Computed values

| Crystal | Case | Functional | Remark | Result |
|---|---|---|---|---|
| β-Ga<sub>2</sub>O<sub>3</sub>(010), hydroxylated, terminal OH 5.8 nm⁻², bridging OH 5.8 nm⁻² | reaction (O)2GaEt* + H2O → (O)2Ga(OH)* + C2H6 (co-reactant's ligand exchange; following O-H* + GaEt3 → O-GaEt2* + C2H6 and then O-H* + O-GaEt2* → (O)2GaEt* + C2H6; the grafted Ga is bonded to two O and two OH of the surface), surface cell area 1.37 nm² | ωB97M-V//r²SCAN+rVV10 | r2SCAN+rVV10 missed its lab check on barriers; a higher saddle may lie on the way; the barrier may be largely the molecule's release from another site | activation energy with respect to the adsorbed reactant 1.50 eV; E<sub>TS</sub> − E(separated reactants) 0.37 eV; ΔE‡_rev (adsorbed products) 1.20 eV |
| otherwise clean Ge(001)-2×1, strained by −3.0% in its plane | reaction H* + H* → H2(g) (recombinative desorption) at neighbouring atoms of two dimers in one row (Ge-H and Ge-H), 2.41 nm² cell | HSE06-D3(BJ)//r²SCAN+rVV10 | r2SCAN+rVV10 missed its lab check on barriers; a state with two lone dangling bonds may have a lower, spin-polarized form; its electronic state is in doubt | reaction barrier 1.97 eV; ΔE‡_rev (adsorbed products) 1.01 eV |
| bare TiN(100) | reaction Si(nPr)Cl3 → Si(nPr)Cl2* + Cl* (Si(nPr)Cl3 = trichloro(propyl)silane), 1.16 nm² cell | rev-vdW-DF2//r²SCAN+rVV10 | r2SCAN+rVV10 missed its lab check on barriers | energy barrier with respect to the adsorbed state 0.18 eV; energy of the transition state with respect to the separated reactants -1.45 eV |
| otherwise unpassivated Si(001)-(2×1) | reaction SiH2Cl* → SiH2* + Cl* (decomposition of an adsorbed fragment; the group's Cl moves to a surface Si atom that is three or more bonds from its site, and its Si atom bonds to a surface Si atom that is two bonds from its site) at the two atoms of one dimer (Si-SiH2Cl and Ge-Cl), surface cell area 2.36 nm² | HSE06-D3(BJ)//r²SCAN+rVV10 | r2SCAN+rVV10 missed its lab check on barriers; a lower path may exist; a state with two lone dangling bonds may have a lower, spin-polarized form | reaction barrier 0.64 eV; reverse barrier height E<sub>b</sub>,rev 1.18 eV |